{"formula": "antifluorite Ca2Si", "xc": "r²SCAN", "B_0 [GPa]": 39}
{"formula": "NiPdPt2Si4", "sg": "Pm", "xc": "MACE-MPA-0 (machine-learned potential)", "B_0 [GPa]": 163}
{"formula": "Cd2S2SeZn", "sg": "P3m1", "xc": "PET-OMAD-S (machine-learned potential)", "B_0 [GPa]": 60}
{"formula": "Ag6CrGeS8", "sg": "Pm", "xc": "PET-OMat-S (machine-learned potential)", "B_0 [GPa]": 52}
{"formula": "ordered Ge1.5Si1.5N4", "sg": "R-3m", "xc": "PET-MAD-S 1.6 (machine-learned potential)", "B_0 [GPa]": 280}
{"formula": "zinc-blende GaSb", "sg": "F-43m", "lab value": "bulk modulus 57.4 GPa (single crystal, 302 K, from single-crystal elastic constants)", "xc": "PW91", "B_0 [GPa]": 46}
{"formula": "Co3Ir3MoTa", "sg": "Pm", "xc": "MACE-MPA-0 (machine-learned potential)", "B_0 [GPa]": 285}
{"formula": "Ag5In3", "sg": "Pm", "xc": "SevenNet-0 (machine-learned potential)", "B_0 [GPa]": 66}
{"formula": "InGa2P3", "sg": "P3m1", "xc": "PET-MAD-S 1.6 (machine-learned potential)", "B_0 [GPa]": 73}
{"formula": "GaN", "lab value": "bulk modulus 195 GPa (wurtzite)", "xc": "PBEsol+D3(BJ)", "B_0 [GPa]": 184}
{"formula": "CO4Si", "sg": "C2221", "xc": "MACE-MPA-0 (machine-learned potential)", "B_0 [GPa]": 54}
{"formula": "AlGa2P2Sb", "sg": "P3m1", "xc": "PBEsol", "B_0 [GPa]": 70}
{"formula": "AlSc2Zn", "sg": "P4/mmm", "xc": "SevenNet-l3i5 (machine-learned potential)", "B_0 [GPa]": 81}
{"formula": "AlO3Sc", "sg": "R3c", "lab value": "AlO3Sc (orthorhombic perovskite, Pnma): bulk modulus 218 GPa (298 K)", "xc": "rigid-ion Morse (force field)", "B_0 [GPa]": 212}
{"formula": "ordered Ga0.5Al0.5As0.5Sb0.5", "sg": "P3m1", "xc": "MACE-MPA-0 (machine-learned potential)", "B_0 [GPa]": 58}
{"formula": "Al3AsSb2", "sg": "P3m1", "xc": "PBEsol", "B_0 [GPa]": 58}
{"formula": "In7P3Sb4", "sg": "Imm2", "xc": "MACE-MPA-0 (machine-learned potential)", "B_0 [GPa]": 49}
{"formula": "HfSnTe8Zr2", "sg": "P2/m", "xc": "MACE-MPA-0 (machine-learned potential)", "B_0 [GPa]": 10}
{"formula": "CoIrSi4", "sg": "R-3m", "xc": "PET-OMat-S (machine-learned potential)", "B_0 [GPa]": 167}
{"formula": "rock-salt BaTe", "lab value": "bulk modulus 34.1 GPa (298 K, isothermal)", "xc": "LDA", "B_0 [GPa]": 35}
{"formula": "CMoNTi", "sg": "R3m", "xc": "PET-MAD-S 1.6 (machine-learned potential)", "B_0 [GPa]": 277}
{"formula": "CdF2", "sg": "Fm-3m", "case": "on the lattice of HgF2", "lab value": "unstrained CdF2 (Fm-3m): bulk modulus 105.4 GPa (adiabatic)", "xc": "MACE-MPA-0 (machine-learned potential)", "B_0 [GPa]": 57}
{"formula": "GaAl2B2As5", "sg": "Imm2", "xc": "PBEsol", "B_0 [GPa]": 90}
{"formula": "ordered GaP0.5As0.5", "sg": "P-4m2", "case": "on the lattice of In2PAs", "xc": "LDA", "B_0 [GPa]": 22}
{"formula": "In2LiPt", "sg": "Fm-3m", "xc": "PBE", "B_0 [GPa]": 84}
{"formula": "CaF2", "sg": "Fm-3m", "lab value": "bulk modulus 84.1 GPa (fluorite, 298 K, adiabatic, from single-crystal elastic constants, pulse ultrasonic)", "xc": "MACE-MPA-0 (machine-learned potential)", "B_0 [GPa]": 71}
{"formula": "ordered NiSi0.25Ge0.75", "sg": "R3", "xc": "MACE-MPA-0 (machine-learned potential)", "B_0 [GPa]": 140}
{"formula": "H4NbZr", "sg": "R-3m", "xc": "PET-OMat-S (machine-learned potential)", "B_0 [GPa]": 146}
{"formula": "Mo2N3W", "sg": "C2/m", "xc": "PET-MAD-S 1.6 (machine-learned potential)", "B_0 [GPa]": 311}
{"formula": "galena (PbS)", "sg": "Fm-3m", "lab value": "bulk modulus 62 GPa (cubic, polycrystal, 293 K)", "xc": "PET-OMAD-S (machine-learned potential)", "B_0 [GPa]": 53}
{"formula": "GaAlBi2", "sg": "P3m1", "case": "on the lattice of GaAlSb2", "xc": "MACE-MPA-0 (machine-learned potential)", "B_0 [GPa]": 75}
{"formula": "FeB-type SiTi", "xc": "r²SCAN", "B_0 [GPa]": 155}